Calculated properties

Calculations on BeMnGeTe4 (I-4) with r2SCAN+rVV10 yield a largest atomic moment of 4.35 μB, a magnetisation of 0.00 T and a lead of parallel spins over the best other order of -7.8 meV per magnetic atom.

Calculations on K₂CoO₃ (Cmcm) with r2SCAN meta-GGA yield a largest atomic moment of 2.75 μB, a magnetisation of 0.00 T and a lead of parallel spins over the best other order of -389.7 meV per magnetic atom.

Calculations on CaBeIrO5 (C2/c) with r2SCAN meta-GGA yield a largest atomic moment of 0.96 μB, a magnetisation of 0.00 T and a lead of parallel spins over the best other order of -119.1 meV per magnetic atom.

With r2SCAN meta-GGA, we obtain for Na₂CuCl₄ (C2/m) a largest atomic moment of 0.59 μB, a magnetisation of 0.00 T and a lead of parallel spins over the best other order of -1 meV per magnetic atom.

With r2SCAN meta-GGA, we obtain for Cs₄Mn₃F₁₃ (P4/mmm) a largest atomic moment of 3.28 μB, a magnetisation of 0.40 T, a size of the spin polarisation at Fermi level of 100 % and a lead of parallel spins over the best other order of 1 meV per magnetic atom.

With r2SCAN+U, we obtain for AgNiCrF₆ (F4̄3m) a largest atomic moment of 2.44 μB, a magnetisation of 0.49 T and a lead of parallel spins over the best other order of 13 meV per magnetic atom.

Calculations on UTa5Si3 (C222) with DFT (PBE) yield a largest atomic moment of 1.51 μB, a magnetisation of 0.00 T, a size of the spin polarisation at Fermi level of 0.0 % and a lead of parallel spins over the best other order of -1 meV per magnetic atom.

With r2SCAN meta-GGA, we obtain for Li₂VBeH₆ (P1̄) a largest atomic moment of 1.63 μB, a magnetisation of 0.00 T and a lead of parallel spins over the best other order of -396.4 meV per magnetic atom.

Calculations on Ni2FeO4 (Fd-3m) with r2SCAN meta-GGA yield a largest atomic moment of 3.55 μB, a magnetisation of 0.34 T and a size of the spin polarisation at Fermi level of 100 %.

Calculations on Ba₂TaMoO₆ (P4/mmm) with r2SCAN meta-GGA yield a largest atomic moment of 1.07 μB, a magnetisation of 0.00 T, a size of the spin polarisation at Fermi level of 0.0 % and a lead of parallel spins over the best other order of -295 meV per magnetic atom.

Calculations on RbNiCrF6 (F-43m) with r2SCAN meta-GGA yield a largest atomic moment of 2.45 μB, a magnetisation of 0.47 T and a lead of parallel spins over the best other order of 14.5 meV per magnetic atom.

As measured, Mn3Pt (Cu3Au type, Pm-3m) has an ordered moment of 3 μB (for Mn, 77 K, atomically ordered). Calculations on Mn₃Pt (P6₃/mmc) with r2SCAN meta-GGA yield a largest atomic moment of 3.95 μB, a magnetisation of 0.73 T, a size of the spin polarisation at Fermi level of 22 % and a lead of parallel spins over the best other order of -209.5 meV per magnetic atom.